ordered In0.25Al0.75As (P-43m, No. 215), interstitial phosphorus, alloy with an ordered atomic arrangement | HSE06 | nearest-neighbour distance dNN of P (neighbour: Al), charge +1: 2.25 Å | nearest-neighbour distance dNN of P (neighbour: Al), charge -1: 2.27 Å